Simulation summary

At the PBE level, GeSi2N4 (No. 11) shows a cell volume per atom of 11.3 Å³/atom.
According to r2SCAN, In2TeS (No. 69) (+0.8% biaxial strain in the (001) plane) has a strain energy per atom of 0.619 meV/atom and a mean in-plane stress σ∥ (positive = tensile) of 0.439 GPa.
At the PBEsol level, wurtzite GaN (No. 186) (-2% biaxial strain in the (0001) plane) shows a cell length a of 3.118 Å, a lattice parameter c of 5.234 Å, a theoretical density of 6.311 g cm⁻³, an average nearest-neighbor distance of 1.922 Å, a shortest center-to-vertex distance in the Ga coordination polyhedron of 1.922 Å and a distance from Ga to its farthest first-shell neighbor of 1.944 Å. Experimentally, unstrained GaN (hexagonal, P63mc) has a = 3.19, c = 5.177 Å (polycrystal, powder X-ray diffraction). Experimentally, unstrained GaN (wurtzite, P63mc) has a density of 6.09 g/cm³ (300 K).
At the rev-vdW-DF2 level, In2TeSe (P63mc) shows a c44 of 7.50 GPa and a Voigt-Reuss-Hill Poisson ratio ν_VRH of 0.275.